First-principles data

## AuBiCsRb in Ama2, orthorhombic, on the lattice of CsKAuBi
DFT-PBEsol results
minimum optical phonon frequency ω_min at the Γ point (imaginary modes negative): 25.00 1/cm

## CdAs2 in I4122
DFT-r2SCAN results
minimum optical phonon frequency ω_min at the Γ point (imaginary modes negative): 51.45 1/cm
directionally averaged lattice thermal conductivity κ_L at 300 K: 3.476 W m-1 K-1
basal-plane (⊥ c) lattice thermal conductivity at T = 300 K: 2.686 W m-1 K-1
lattice thermal conductivity κ_L along c at 300 K: 5.056 W m-1 K-1
lattice thermal conductivity (κ_xx + κ_yy + κ_zz)/3 at 300 K with one isotope per element: 3.500 W m-1 K-1

## fluorite-type Al2Pt, -3.6% uniaxial strain along [001]
DFT-PBEsol results
minimum optical phonon frequency ω_min at the Γ point (imaginary modes negative): 239.6 1/cm

## Mo2Ru2CoIrSi6 in Fmm2, +2.4% shear strain between [010] and [001]
DFT-r2SCAN results
minimum optical phonon frequency ω_min at the Γ point (imaginary modes negative): 120.8 1/cm

## CuScTe2 in P-42_1m, tetragonal
DFT-HSE06 results
minimum optical phonon frequency ω_min at the Γ point (imaginary modes negative): 49.56 1/cm

## HfV4Mo3 in P4/mmm
PET-OMat-S (machine-learned potential) results
minimum optical phonon frequency ω_min at the Γ point (imaginary modes negative): 102.9 1/cm

## GeLaPRu2 in I4mm, tetragonal
PET-OMat-S (machine-learned potential) results
minimum optical phonon frequency ω_min at the Γ point (imaginary modes negative): 105.6 1/cm

## ScCo2ZnGe2 in P-3m1
MACE-MPA-0 (machine-learned potential) results
minimum optical phonon frequency ω_min at the Γ point (imaginary modes negative): 122.2 1/cm

## Ba2CaO6Se in Fm-3m, cubic
DFT-PBEsol results
minimum optical phonon frequency ω_min at the Γ point (imaginary modes negative): 111.7 1/cm
average high-frequency dielectric constant: 4.229
mean long-wavelength refractive index: 2.056
signed birefringence (n_ε − n_ω): 0.000

## GaS3Sb3Se3 in R3, rhombohedral
SevenNet-l3i5 (machine-learned potential) results
remark: doubtful: it relaxed to a cell whose proportions differ from the given one's by over 8%
minimum optical phonon frequency ω_min at the Γ point (imaginary modes negative): 24.22 1/cm

## hexagonal WSi2 in P6222
MACE-MPA-0 (machine-learned potential) results
minimum optical phonon frequency ω_min at the Γ point (imaginary modes negative): 121.1 1/cm

## AuCuSr2 in R3m, rhombohedral
MACE-MPA-0 (machine-learned potential) results
minimum optical phonon frequency ω_min at the Γ point (imaginary modes negative): 71.23 1/cm